DFT results

We ran r2SCAN on La8CoPd2 (C2/m) and found that its second-order elastic constant C11 is 46.4 GPa, its second-order elastic constant C12 is 15.9 GPa, its second-order elastic constant C13 is 19.9 GPa, its second-order elastic constant C22 is 63.6 GPa, its second-order elastic constant C23 is 21.9 GPa and its second-order elastic constant C33 is 42.4 GPa.
When BaLa2S4 (No. 122) is calculated with r2SCAN+rVV10, the second-order elastic constant C11 is 125 GPa, the second-order elastic constant C12 is 40.5 GPa, the second-order elastic constant C13 is 33.7 GPa, the second-order elastic constant C33 is 132 GPa, the second-order elastic constant C44 is 31.7 GPa and the second-order elastic constant C66 is 24.9 GPa.